First-principles data

## 4H-carborundum, chromium at the silicon position, 4H polytype, charge -2, spin 2, on the quasi-cubic site of Si, about C3v symmetry, nucleus: C with 3 Si at 1.81 to 1.83 Å and 1 Cr at 2.07 Å, 2.07 Å from the atom with the most spin, mean of 3 alike
HSE results
principal ¹³C hyperfine value (smallest in size): -8.84 MHz
principal ¹³C hyperfine value (middle in size): -10.2 MHz
principal ¹³C hyperfine value (largest in size): -11.6 MHz
core-polarization part of the isotropic ¹³C hyperfine coupling: 0.76 MHz